Simulation summary

DFT-PBEsol predicts that RhCu7 [P2/m, no. 10] has an average distance from the Rh site to its 12 nearest neighbors of 2.567 Å.
DFT-PBEsol predicts that RuRhCo4 [C2/m] has an average distance from the Rh site to its 12 nearest neighbors of 2.572 Å.
DFT (r2SCAN) predicts that Ir3RhAl4 [P2/m, no. 10] has an average distance from the Rh site to its 12 nearest neighbors of 2.745 Å.